Task: estimate the r2SCAN meta-GGA result for TaON (C2/m, No. 12).
Answer: density 8.68 g/cm3, E_hull (compound itself excluded from the hull) 42 meV atom⁻¹ and E_coh per atom 7.33 eV/atom

Q: What does r2SCAN meta-GGA give for Mg4Pt2GaGe (P4/mmm, No. 123)?
A: The density is 7.91 g/cm3, the E_hull (compound itself excluded from the hull) is 175 meV atom⁻¹, the E_coh per atom is 3.61 eV/atom and the total density of states (TDOS) at EF is 0.32 per eV per atom.

Task: estimate the r2SCAN meta-GGA result for Mn5Ga3 (P63/mcm, No. 193).
Answer: density 6.80 g/cm3, E_hull (compound itself excluded from the hull) 19 meV atom⁻¹, E_coh per atom 3.27 eV/atom and total density of states (TDOS) at EF 0.50 per eV per atom

Task: estimate the vdW-DF-cx result for BiInSeS2 (Pnma, No. 62).
Answer: density 6.37 g/cm3 and E_hull (compound itself excluded from the hull) 8 meV atom⁻¹

Task: estimate the r2SCAN meta-GGA result for Ba3Al3Si2 (Cmcm, No. 63).
Answer: density 3.81 g/cm3, E_hull (compound itself excluded from the hull) 46 meV atom⁻¹, E_coh per atom 3.67 eV/atom and total density of states (TDOS) at EF 0.32 per eV per atom

Q: What does r2SCAN meta-GGA give for NaGd4S5 (Immm, No. 71)?
A: The density is 6.12 g/cm3, the E_hull (compound itself excluded from the hull) is -4 meV atom⁻¹, the E_coh per atom is 5.40 eV/atom and the total density of states (TDOS) at EF is 0.29 per eV per atom.

Task: estimate the r2SCAN meta-GGA result for GaV3O9 (C2/c, No. 15).
Answer: density 3.12 g/cm3, E_hull (compound itself excluded from the hull) 5 meV atom⁻¹ and E_coh per atom 5.67 eV/atom

Task: estimate the r²SCAN+U result for Na6Cu9(PO4)8 (P-1, No. 2).
Answer: density 3.90 g/cm3 and E_hull (compound itself excluded from the hull) -6 meV atom⁻¹

Task: estimate the r2SCAN meta-GGA result for Nd4SbTe3 (I4/mmm, No. 139).
Answer: density 6.94 g/cm3, E_hull (compound itself excluded from the hull) 2 meV atom⁻¹ and total density of states (TDOS) at EF 0.48 per eV per atom

Task: estimate the r²SCAN+rVV10 result for LiMgAlH6 (P321, No. 150).
Answer: density 1.36 g/cm3, E_hull (compound itself excluded from the hull) -12 meV atom⁻¹ and E_coh per atom 2.62 eV/atom

Q: What does r²SCAN+rVV10 give for Y2AlTe (Cmcm, No. 63)?
A: The density is 5.11 g/cm3, the E_hull (compound itself excluded from the hull) is -18 meV atom⁻¹, the E_coh per atom is 4.81 eV/atom and the total density of states (TDOS) at EF is 0.60 per eV per atom.

Q: What does r2SCAN meta-GGA give for UCo2Ge2 (I4/mmm, No. 139)?
A: The density is 10.39 g/cm3, the E_hull (compound itself excluded from the hull) is -89 meV atom⁻¹, the E_coh per atom is 4.94 eV/atom and the total density of states (TDOS) at EF is 0.49 per eV per atom.

Task: estimate the r2SCAN meta-GGA result for CaGa4O7 (C2/c).
Answer: density 4.41 g/cm3, E_hull (compound itself excluded from the hull) -2 meV atom⁻¹ and E_coh per atom 5.08 eV/atom

Task: estimate the r2SCAN meta-GGA result for trirutile CuTa2O6.
Answer: density 8.47 g/cm3, E_hull (compound itself excluded from the hull) 43 meV atom⁻¹ and E_coh per atom 6.63 eV/atom

Q: What does r²SCAN+rVV10 give for InAlTe3 (Cc, No. 9)?
A: The density is 5.13 g/cm3, the E_hull (compound itself excluded from the hull) is -1 meV atom⁻¹ and the E_coh per atom is 3.25 eV/atom.

Task: estimate the r2SCAN meta-GGA result for Mg2GeSiAs4 (I-4, No. 82).
Answer: density 3.89 g/cm3, E_hull (compound itself excluded from the hull) 3 meV atom⁻¹ and E_coh per atom 3.32 eV/atom

Q: What does r2SCAN meta-GGA give for Sr2P2Se6 (P21/c, No. 14)?
A: The density is 4.31 g/cm3, the E_hull (compound itself excluded from the hull) is -146 meV atom⁻¹ and the E_coh per atom is 3.69 eV/atom.

Q: What does r²SCAN+rVV10 give for RbLa3Te4 (P63/mmc, No. 194)?
A: The density is 5.70 g/cm3, the E_hull (compound itself excluded from the hull) is 9 meV atom⁻¹, the E_coh per atom is 4.73 eV/atom and the total density of states (TDOS) at EF is 0.45 per eV per atom.

Task: estimate the r²SCAN+rVV10 result for Y4InTe3 (Cmmm).
Answer: density 6.03 g/cm3, E_hull (compound itself excluded from the hull) 19 meV atom⁻¹, E_coh per atom 4.79 eV/atom and total density of states (TDOS) at EF 0.39 per eV per atom

Task: estimate the r2SCAN meta-GGA result for Ag2InGaS4 (I-4, No. 82).
Answer: density 4.76 g/cm3, E_hull (compound itself excluded from the hull) 0 meV atom⁻¹ and E_coh per atom 3.45 eV/atom

Task: estimate the r²SCAN+rVV10 result for Na2ReBr6 (R-3, No. 148).
Answer: density 4.63 g/cm3, E_hull (compound itself excluded from the hull) -22 meV atom⁻¹ and E_coh per atom 3.14 eV/atom

Task: estimate the r²SCAN+rVV10 result for ZnBeSe2 (I-42d, No. 122).
Answer: density 4.93 g/cm3, E_hull (compound itself excluded from the hull) 9 meV atom⁻¹ and E_coh per atom 3.62 eV/atom

Q: What does r2SCAN meta-GGA give for KAlH2 (Cmcm)?
A: The density is 1.46 g/cm3, the E_hull (compound itself excluded from the hull) is 10 meV atom⁻¹ and the E_coh per atom is 2.53 eV/atom.

Task: estimate the vdW-DF-cx result for SbTe (P-3m1, No. 164).
Answer: density 6.58 g/cm3, E_hull (compound itself excluded from the hull) 1 meV atom⁻¹ and total density of states (TDOS) at EF 0.02 per eV per atom